crystal	symmetry	system	method	tensile surface stress averaged over directions [N/m]
H₂V	No. 139	(110) face, terminated by a half layer of V, with 2 H beneath	r²SCAN	-1.6
MnSiZr	No. 62	(001) face, Zr-terminated, with Si beneath	r²SCAN	0.8